DFT results

[DFT-HSE06] monoclinic KHClI in No. 6, neutral H vacancy (VH), 32-atom supercell: mean outward displacement of first-shell atoms from the defect site = -0.461 angstrom, greatest distance moved by any host atom = 0.540 angstrom
[DFT-r2SCAN] orthorhombic W-Mo-Ir-Rh compound WMoIrRh in No. 47, neutral Ir vacancy (VIr), 32-atom supercell: mean outward displacement of first-shell atoms from the defect site = -0.025 angstrom, greatest distance moved by any host atom = 0.054 angstrom
[DFT-r2SCAN] tetragonal palladium aluminum silicide PdAl4Si in No. 141, neutral Al vacancy (VAl), 48-atom supercell: mean outward displacement of first-shell atoms from the defect site = -0.034 angstrom, greatest distance moved by any host atom = 0.217 angstrom
[DFT-r2SCAN] rhombohedral Ni2CaP2O8 in No. 148, neutral O vacancy (VO) (1-fold site), 52-atom supercell: mean outward displacement of first-shell atoms from the defect site = -0.145 angstrom, greatest distance moved by any host atom = 0.184 angstrom